Computed values

Within DFT-HSE06, CaP2O6 (C2/m) is found to have a calculated minimum direct band gap of 7.218 eV.